Calculated properties

YNi4Si in Cmmm; r2SCAN; width of the photon-energy range with hyperbolic dispersion 0.00 eV; absorptive part ε2 of the interband dielectric function averaged from 800 to 2500 nm 48
CaTi4O8 in No. 12; r2SCAN+U; mean Bader effective charge QB of Ca 1.64 e; mean Bader effective charge QB of Ti 2.19 e; mean Bader effective charge QB of O -1.30 e
Ta4NiGe in P4/mcc; r2SCAN; Ta 5d PDOS at EF (states/eV/Ta atom) 0.78; Ni 3d PDOS at EF (states/eV/Ni atom) 0.45; Ge 4s PDOS at EF (states/eV/Ge atom) 0.010; Ge 4p PDOS at EF (states/eV/Ge atom) 0.034
CaFe4Si6 in No. 121; r2SCAN shifted to the HSE06 gap; calculated optical absorption onset relative to Eg 0.07 eV; direct absorption onset at α = 10 μm⁻¹ 0.61 eV; 589 nm absorption coefficient due to k-conserving transitions 42 per μm; ideal PCE at 0.5 μm absorber thickness (direct transitions only) 1.5 %
Li4CrOsO6 in No. 5; r2SCAN+U; m*_DOS (electrons) 11 mₑ; Nc at 300 K 9.3e+20 cm⁻³; energy separation to the next conduction band of the same spin 0.08 eV; mh* 9.4 mₑ; hole DOS effective mass 13 mₑ; NV (300 K) 1.2e+21 cm⁻³
NaInUCl6 in P-31c; HSE06; calculated smallest valence-to-conduction band separation at the same k-point 2.81 eV
C9H14O2 in No. 4; r2SCAN + spin-orbit coupling; spin splitting ΔEVB 0.00 meV; CB spin splitting 0.00 meV
Cs3RbAu2P2 in No. 6; r2SCAN+rVV10; 3p orbital population per P atom (occupied states) 4.5; phosphorus 3p band centre (filled states only, valence band top at zero) -1.89 eV
Li2Dy2ZrS6 in No. 12; r2SCAN shifted to the HSE06 gap (remark: 4f levels left out); calculated optical absorption onset relative to Eg 0.67 eV; direct absorption onset at α = 10 μm⁻¹ 3.43 eV; 589 nm absorption coefficient due to k-conserving transitions 0.00 per μm; ideal PCE at 0.5 μm absorber thickness (direct transitions only) 2.5 %
SrLa2Pd in No. 63; r2SCAN; ρλ along the worst axis 42.5 ×10⁻¹⁶ Ω m²; spin polarization of the current 12 %
V2FePd in No. 123; r2SCAN; ρλ along the worst axis 35.5 ×10⁻¹⁶ Ω m²
C4H3N5 in P21/c; r2SCAN+rVV10; effective mass of conduction electrons along a direction inclined 28° to the reciprocal lattice vector a* 3.0 mₑ; electron m* at 3° relative to [10−1] 14 mₑ; electron mass parallel to the b-axis 15 mₑ
CrAu6In in No. 123; r2SCAN; volume 17.8 Å3/atom
Pd3AuSn6 in R-3m; r2SCAN; N(EF) 0.34 per eV per atom
C28H36S2 in No. 2; r2SCAN+rVV10; calculated electronic band gap 2.88 eV
V2FeNi9 in P4/mmm; r2SCAN; plasma frequency 2.57 eV; root-mean-square Fermi velocity 2.05 ×10⁵ m/s; ρλ 18.7 ×10⁻¹⁶ Ω m²; min. plasma freq. 2.07 eV; maximum plasma frequency 2.79 eV; resistivity scaling figure of merit ρλ for the best axis 16.1 ×10⁻¹⁶ Ω m²
magnesium germanide (Mg2Ge) in No. 189; r2SCAN; 4s orbital population per Ge atom (occupied states) 1.7; centroid of the occupied Ge 4s PDOS (EF = 0) -8.66 eV; 4p orbital population per Ge atom (occupied states) 4.5; centroid of the occupied Ge 4p PDOS (EF = 0) -2.62 eV
Tl2VCl5F in No. 107; r2SCAN+U+rVV10; energy above the convex hull 18 meV atom⁻¹; density 4.99 g/cm³; spin-orbit-corrected formation energy per atom -1.464 eV atom⁻¹
UCu2Ge2 in No. 139; r2SCAN; density 9.91 g/cm³
LaYCu4 in No. 71; r2SCAN; elastic tensor component C11 122 GPa; elastic tensor component C12 89.9 GPa; elastic tensor component C13 57.2 GPa; elastic tensor component C22 123 GPa; elastic tensor component C23 55.4 GPa; elastic tensor component C33 90.7 GPa
KCd(OCN)3 in No. 62; r2SCAN; hole effective mass along the b axis 7.2 mₑ
Rb2Pb3Br8 in No. 12; r2SCAN+rVV10; mean Bader effective charge QB of Rb 0.86 e; mean Bader effective charge QB of Pb 1.20 e; mean Bader effective charge QB of Br -0.67 e
Ag2HgRhF8 in No. 10; r2SCAN; site-averaged Rh spin moment (incl. induced contributions) 0.99 μB
Ti2Rh3Ge in Cmmm; r2SCAN; absorption cross section per unit volume of a small sphere in water from 400 to 700 nm 8.6 μm²/μm³; absorption cross section per unit volume of a small sphere in water from 700 to 1350 nm 4.7 μm²/μm³
MnPd3Pt3 in R-3; r2SCAN; mean Bader effective charge QB of Mn 1.06 e; mean Bader effective charge QB of Pd -0.06 e; mean Bader effective charge QB of Pt -0.30 e
ScNi2Au in P4/mmm; r2SCAN; ε′(633 nm) -6.4; imaginary part of the dielectric constant at a wavelength of 633 nm 34
In2ZrBr4Cl2 in No. 12; r2SCAN+rVV10; Zr quadrupolar coupling magnitude 25.6 MHz; highest Zr NQR frequency 7.61 MHz; bromine electric field gradient (Vzz) 7.18 ×10²¹ V/m²; EFG asymmetry parameter η at the Br site 0.90; Br quadrupolar coupling magnitude 53.6 MHz; highest Br NQR frequency 30.2 MHz
C12H20Si2 in No. 20; r2SCAN+rVV10; formation energy per atom -0.03 eV atom⁻¹
BaPd5As2 in No. 71; r2SCAN; N(EF) 0.66 per eV per atom
LiSrFeF6 in P21/c; r2SCAN+U; hole effective mass along the b axis 13 mₑ; mh* (∥ a) 38 mₑ
SrNiOS in P4/nmm; r2SCAN; Ni quadrupolar coupling magnitude 20.3 MHz; highest Ni NQR frequency 10.2 MHz; oxygen electric field gradient (Vzz) -2.05 ×10²¹ V/m²; EFG asymmetry parameter η at the O site 0.30; O quadrupolar coupling magnitude 1.27 MHz; highest O NQR frequency 0.375 MHz
C6H15ClN4O2 in No. 1; HSE06; calculated smallest valence-to-conduction band separation at the same k-point 6.59 eV; calculated band gap including spin-orbit coupling 6.53 eV